At the HSE06 hybrid DFT level, the neutral Sc_La defect in Pd₆ScLa (P4/mmm, tetragonal) (supercell size: 32 atoms) shows an electronic DOS in a window of about ±0.4 eV centered on the Fermi energy of 0.249 states/eV per atom. According to r2SCAN+D3(BJ)-ATM, Rh₂MgSrGe₂ (P4mm, tetragonal) has an electronic DOS in a window of about ±0.4 eV centered on the Fermi energy of 0.376 states/eV per atom. According to r2SCAN+D3(BJ), the (100) surface plane of ordered Sr₀.₇Ca₀.₃ (P-1, triclinic) (11.1 Å thin film) has a surface energy per unit area of 0.51 J/m^2. According to r2SCAN+rVV10, the (10-11) surface of Hf6Zn7 (R-3m) (13.3 Å film) (remark: doubtful: it includes the strain energy of another functional's geometry) has a surface energy per unit area of 2.23 J/m^2. According to DFT-LDA, AlAgTeSe (I2₁2₁2₁, orthorhombic) has an enthalpy of mixing ΔH_mix from the P-4m2 end members AgAlSe₂ and AgAlTe₂ of 8.093 meV/atom. At the r2SCAN meta-GGA level, GaZrHf₃Si (C2, monoclinic) shows an average distance between Zr and its 15 nearest neighbours of 3.210 Å and an average distance between Hf and its 15 nearest neighbours of 3.209 Å. According to HISS, the (110) surface plane of Al₄PtCa (Cmcm, orthorhombic) (4.0 Å thin film) has a computed band gap Eg of 0.00 eV. At the r2SCAN+SOC level, Ta11TiAl3C9 (Cm) (middle pair) (remark: doubtful: it includes the strain energy of another functional's geometry) shows an energy change ΔE on forming the pair from isolated defects of 0.306 eV. At the DFT (PBEsol) level, a neutral Hf-on-Zr antisite (site 1 of 5) in HfZr12Zn3 (P4/mmm) (32-atom cell) shows an electronic DOS in a window of about ±0.4 eV centered on the Fermi energy of 1.013 states/eV per atom. According to r2SCAN meta-GGA, the (100) surface of CaRu2GeAs (I4mm) (8.4 Å film) has a mean NN distance of 2.544 Å, a film thickness measured between the outermost atomic centers of 6.510 Å and a shortest interatomic distance d_min of 2.365 Å. At the HSE06+D3 level, ordered AuAsSe₀.₅S₀.₅ (Pc, monoclinic) shows a volume of 22.7 Å³/atom. According to r2SCAN meta-GGA, the (111) surface plane of Pd₆BBi₂ (Fm-3m, cubic) (19.3 Å thin film) has an electronic DOS in a window of about ±0.2 eV centered on the Fermi energy of 0.501 states/eV per atom. At the r2SCAN+D3(BJ) level, AlTi₄SiN₂ (P-6m2, hexagonal) shows a formation energy from the elements of -1.35 eV/atom. At the r2SCAN meta-GGA level, Pt₃TaCa₂Ge₄ (C222, orthorhombic) shows a cell parameter a of 5.871 Å, a cell length b of 5.876 Å and a c of 11.05 Å. According to r2SCAN meta-GGA, the (100) surface plane of SnInAu₄Sb₂ (I4/mmm, tetragonal) (11.3 Å thin film) has a surface energy per unit area of 0.42 J/m^2. At the r2SCAN+SOC level, the (100) surface of BaBiS2F (P4/nmm) (10.5 Å film) shows a work function Φ of 4.52 eV.